Calculated properties

## cubic VTaMoIr (No. 216)
DFT (r2SCAN) results
E_f: -0.39 eV per atom